First-principles data

We ran PW6B95-D3(BJ)//ωB97X-D3(BJ) on the bimolecular gas-phase abstraction step O + IrH(CO)<sub>4</sub> → Ir(CO)<sub>4</sub> + OH (remark: the same calculation in ωB97M-V missed its lab check on activation energies; strong spin-orbit coupling is left out) and found that its TS enthalpy relative to isolated reactants (triplet surface, T = 298 K) is -9.8 kJ/mol. We ran PW6B95-D3(BJ)//ωB97X-D3(BJ) on the gas-phase ligand exchange GeH4 + SiH2I2 → GeH3I + SiH3I (remark: not checked against measurements) and found that its H(TS) − H(separated reactants) at 298 K on the singlet (S = 0) surface is 163.2 kJ/mol. When the gas-phase reaction GeCl<sub>4</sub> + H<sub>2</sub>O<sub>2</sub> → GeCl<sub>3</sub>OOH + HCl is calculated with r2SCAN-D4//ωB97X-D3(BJ) (remark: the same calculation in ωB97M-V missed its lab check on activation energies), the H(TS) − H(separated reactants) at 298 K on the singlet (S = 0) surface is 72.3 kJ/mol. When the ligand redistribution AlH<sub>2</sub>(C<sub>2</sub>H<sub>5</sub>)(g) + SiH<sub>4</sub>(g) → AlH<sub>3</sub>(g) + SiH<sub>3</sub>CH<sub>2</sub>CH<sub>3</sub>(g) is calculated with PBE0-D3(BJ)//ωB97X-D3(BJ) (remark: not checked against measurements), the H(TS) − H(separated reactants) at 298 K on the singlet (S = 0) surface is 69.5 kJ/mol. When the gas-phase abstraction reaction of ReF<sub>6</sub> with CH<sub>3</sub> to give ReF<sub>5</sub> and CH<sub>3</sub>F is calculated with CCSD(T)//ωB97X-D3(BJ) (remark: the same calculation in ωB97M-V missed its lab check on activation energies; a large T1 diagnostic; strong spin-orbit coupling is left out; its basis overbinds saddles with such heavy atoms, so the barrier is probably too low), the TS enthalpy relative to isolated reactants (triplet surface, T = 298 K) is 32.8 kJ/mol. When the ligand redistribution SiCl<sub>2</sub>(CH<sub>3</sub>)<sub>2</sub>(g) + Al(CH<sub>3</sub>)<sub>3</sub>(g) → SiCl(CH<sub>3</sub>)<sub>3</sub>(g) + Al(CH<sub>3</sub>)<sub>2</sub>Cl(g) is calculated with PBE0-D3(BJ)//ωB97X-D3(BJ) (remark: not checked against measurements), the H(TS) − H(separated reactants) at 298 K on the singlet (S = 0) surface is 76.9 kJ/mol. When the gas-phase protolysis MoH2Cp2 + (CH3)3CNH2 → MoH((CH3)3CNH)Cp2 + H2 is calculated with PBE0-D3(BJ)//ωB97X-D3(BJ) (remark: the same calculation in ωB97M-V missed its lab check on activation energies), the H(TS) − H(separated reactants) at 298 K on the singlet (S = 0) surface is 270.9 kJ/mol. We ran PW6B95-D3(BJ)//ωB97X-D3(BJ) on the gas-phase reaction Hf(CH3O)(MeCp)2(CH3) + HOSiH2OSiH2OH → Hf(OSiH2OSiH2OH)(CH3O)(MeCp)2 + CH4 (path: direct proton transfer from the second OH; second reactant: a molecular model of a pair of neighbouring silanols; surface modeled: silica) (remark: not checked against measurements) and found that its H(TS) − H(separated reactants) at 298 K on the singlet (S = 0) surface is -7.0 kJ/mol. We ran CCSD(T)//ωB97X-D3(BJ) on the gas-phase protolysis TaH(CH3)2Cl2 + H2 → TaH2(CH3)Cl2 + CH4 (remark: the same calculation in ωB97M-V missed its lab check on activation energies; its basis overbinds saddles with such heavy atoms, so the barrier is probably too low) and found that its H(TS) − H(separated reactants) at 298 K on the singlet (S = 0) surface is 87.7 kJ/mol. We ran PW6B95-D3(BJ)//ωB97X-D3(BJ) on the ligand redistribution TaI<sub>5</sub>(g) + SiCl<sub>4</sub>(g) → TaClI<sub>4</sub>(g) + SiCl<sub>3</sub>I(g) (remark: not checked against measurements) and found that its H(TS) − H(separated reactants) at 298 K on the singlet (S = 0) surface is 77.0 kJ/mol. When the gas-phase insertion Si(CH3)3(N(CH3)2) + GeH2 → CH3GeH2Si(CH3)2N(CH3)CH3 is calculated with r2SCAN-D4//ωB97X-D3(BJ) (remark: the same calculation in ωB97M-V missed its lab check on activation energies), the H(TS) − H(separated reactants) at 298 K on the singlet (S = 0) surface is 24.4 kJ/mol. We ran PBE0-D3(BJ)//ωB97X-D3(BJ) on the protonolysis reaction In(CH<sub>3</sub>)<sub>3</sub> + CH<sub>3</sub>C(O)OH → In(CH<sub>3</sub>C(O)O)(CH<sub>3</sub>)<sub>2</sub> + CH<sub>4</sub> in the gas phase (remark: the same calculation in ωB97M-V missed its lab check on activation energies) and found that its H(TS) − H(separated reactants) at 298 K on the singlet (S = 0) surface is -35.7 kJ/mol. We ran PBE0-D3(BJ)//ωB97X-D3(BJ) on the ligand redistribution SiF<sub>4</sub>(g) + BBr<sub>3</sub>(g) → SiBrF<sub>3</sub>(g) + BBr<sub>2</sub>F(g) (remark: not checked against measurements) and found that its H(TS) − H(separated reactants) at 298 K on the singlet (S = 0) surface is 109.2 kJ/mol. We ran r2SCAN-D4//ωB97X-D3(BJ) on the gas-phase reaction HfCl4 + Si(OH)3(Si(OH)3) → Hf(Si(OH)3)Cl3 + SiCl(OH)3 (second reactant: a molecular model of an oxygen vacancy, which is an Si-Si bond; surface modeled: silica) (remark: not checked against measurements; the saddle lies below the separated products; another of the model's groups binds in the highest saddle, which may lie too low; a lower saddle may exist) and found that its H(TS) − H(separated reactants) at 298 K on the singlet (S = 0) surface is 58.5 kJ/mol. We ran ωB97M-V//ωB97X-D3(BJ) on the gas-phase abstraction reaction of SiH<sub>2</sub>I<sub>2</sub> with SiCl<sub>3</sub> to give SiH<sub>2</sub>I and SiCl<sub>3</sub>I (remark: this method missed its lab check on activation energies) and found that its ΔH‡(298 K) relative to separated reactants on the doublet surface is 16.1 kJ/mol. We ran PW6B95-D3(BJ)//ωB97X-D3(BJ) on the gas-phase oxygen transfer Rh(acac) + N2O → RhO(acac) + N2 (acac: acetylacetonate) (remark: the same calculation in ωB97M-V missed its lab check on activation energies; a ground state's spin is unsure; a lower saddle may exist; a far lower saddle may exist) and found that its TS enthalpy relative to isolated reactants (triplet surface, T = 298 K) is 4.6 kJ/mol. We ran PW6B95-D3(BJ)//ωB97X-D3(BJ) on the gas-phase ligand exchange Cu(P(CH3)3)(acac) + SiH3N(CH3)2 → Cu(N(CH3)2)(P(CH3)3) + SiH3OC(CH3)(CHC(CH3)(O)) (acac: acetylacetonate) (remark: not checked against measurements; the saddle lies below the separated products) and found that its H(TS) − H(separated reactants) at 298 K on the singlet (S = 0) surface is 24.1 kJ/mol. We ran PBE0-D3(BJ)//ωB97X-D3(BJ) (ωB97X-V for some structures) on the gas-phase addition MoOCl3 + Si2H6 → Mo(SiH3O)(SiH3)Cl3 (remark: not checked against measurements) and found that its ΔH‡(298 K) relative to separated reactants on the doublet surface is 65.2 kJ/mol. We ran ωB97M-V//ωB97X-D3(BJ) on the gas-phase conversion of SiH<sub>2</sub>I<sub>2</sub> to SiH<sub>2</sub>ISiCl<sub>3</sub> via silylation by SiHCl<sub>3</sub> with release of HI (remark: not checked against measurements) and found that its H(TS) − H(separated reactants) at 298 K on the singlet (S = 0) surface is 238.1 kJ/mol. We ran ωB97M-V//ωB97X-D3(BJ) on the gas-phase abstraction Mo((CH3)3CN)2(N(CH3)2)2 + H → Mo((CH3)3CN)2(CH3NCH2)(N(CH3)2) + H2 (remark: this method missed its lab check on activation energies) and found that its ΔH‡(298 K) relative to separated reactants on the doublet surface is 10.3 kJ/mol. We ran PBE0-D3(BJ)//ωB97X-D3(BJ) on the ligand redistribution SnCl<sub>2</sub>(g) + SiH<sub>2</sub>I<sub>2</sub>(g) → SnClI(g) + SiH<sub>2</sub>ClI(g) (remark: not checked against measurements) and found that its H(TS) − H(separated reactants) at 298 K on the singlet (S = 0) surface is 22.5 kJ/mol. When the gas-phase oxidative addition Ru(PhEt) + HF → RuH(PhEt)F (PhEt: ethylbenzene) is calculated with PW6B95-D3(BJ)//ωB97X-D3(BJ) (ωB97X-V for some structures) (remark: the same calculation in ωB97M-V missed its lab check on activation energies), the TS enthalpy relative to isolated reactants (triplet surface, T = 298 K) is 29.8 kJ/mol. When the gas-phase ligand exchange Rh(C2H4)2(acac) + SiH2Cl2 → Rh(C2H4)2Cl + SiH2ClOC(CH3)(CHC(CH3)(O)) (acac: acetylacetonate) is calculated with PBE0-D3(BJ)//ωB97X-D3(BJ) (remark: not checked against measurements; the saddle lies below the separated products), the H(TS) − H(separated reactants) at 298 K on the singlet (S = 0) surface is 58.4 kJ/mol. When the gas-phase protolysis Si(CH3)3(N(CH3)2) + PH3 → CH3N(CH3)Si(CH3)2PH2 + CH4 is calculated with CCSD(T)//ωB97X-D3(BJ) (remark: the same calculation in ωB97M-V missed its lab check on activation energies), the H(TS) − H(separated reactants) at 298 K on the singlet (S = 0) surface is 267.7 kJ/mol.